crystal  space group  case  method  result
Ga₂Si₂O₇  C2/c  carriers: electrons  HSE06  minimum vertical separation between the two lowest conduction bands near the CBM (HSE06, up to 5 eV) 2.01 eV
Lu₂Te₃  R-3m  -  HSE06  theoretical Eg 1.57 eV
AcBO₃  P2₁/m  -  HSE06  theoretical Eg 6.10 eV
MoRbSbO₆  Ima2  (121)-oriented surface  r²SCAN  surface energy 0.89 J/m²
Al₃Mo₂B₂  Cmmm  -  r²SCAN  E_f -0.32 eV per atom
YMg5Si  P4/nmm  -  r²SCAN  magnetic moment per atom 0.00 μB per atom
Na2ZrSn2O7  P-1  -  r2SCAN+rVV10  theoretical density 4.82 g/cm^3; energy above the convex hull of competing phases 120 meV/atom; E_coh 5.24 eV per atom
V₃P₂O₈  P2₁/c  -  r2SCAN+U  maximum magnetic moment on an individual atom 2.27 Bohr magnetons; net magnetization 0.00 T; energy gain of the FM state over the most stable alternative spin configuration -35 meV per magnetic atom